DFT results

Compound	Functional	Remark	Result
film of crystalline AlRu on a-HfO<sub>2</sub>, with 7 O/nm² at the interface	r2SCAN	a learned potential made the glass; this method failed its lab check	metal gate effective work function 4.225 eV
CuGaSe<sub>2</sub>(101) [I-42d]/MgGeP<sub>2</sub>(101) [I-42d] interface, fit 2	r2SCAN+rVV10	-	interface separation work (W<sub>sep</sub>) 0.76 J m-2; shortest cross-interface distance d<sub>min</sub> 2.19 Å; interfacial dipole shift 0.09 eV